DFT results

Ba3SnCl2 (Immm), (010) surface, 9.9 Å film
functional: DFT-PBEsol
density of states within about 0.2 eV of the Fermi level: 0.374 states/eV per atom

SrRh2O6 (P-31m), Pt substituting for Rh, 1 in 6
functional: PBEsol+DMFT
largest lasting moment of a d shell in the paramagnet: 0.338 μB
largest instantaneous moment of a d shell: 1.488 μB